Calculated properties

TASK on r2SCAN geometries run on GaSb (F-43m) at a substitutional Mg doping level of 2.7×10²⁰ cm⁻³ (Ga-site dopant fraction x = 1.56%), ordered doping with neutral centers, lattice parameters constrained to undoped r2SCAN+rVV10 values, excluding spin-orbit coupling (remark: the same calculation in HSE06 missed its lab check) finished: Burstein–Moss shift ΔEBM (undoped host, rigid bands, same hole concentration) = 0.322 eV, optical m* (undoped host, RBA, same hole density p) = 0.293 m_e, unscreened intraband plasma energy ħω_p of the dopant-free host with the Fermi level rigidly shifted to the same hole density = 1.14 eV
TASK on r2SCAN geometries run on InGaZnO4:Ta (R3m) at a doping concentration of 4.9×10²⁰ cm⁻³ (4% of In replaced), crystal with separate Ga and Zn layers, neutral dopants in a periodic supercell, undoped r2SCAN lattice parameters, without SOC (remark: the same calculation in HSE06 missed its lab check) finished: optical bandgap increase with EF raised rigidly in the undoped host bands to give the same electron count = 1.058 eV, rigid-band electron optical effective mass of the undoped host at equal carrier density = 0.424 m_e, unscreened plasma frequency ħω_p (rigid-band model of the undoped host, same electron density) = 1.79 eV